Computed values

Q: What does LDA give for MgSb₂ (I4/mcm, tetragonal) (remark: without LO-TO splitting)?
A: The highest Γ-point phonon frequency is 270 cm⁻¹.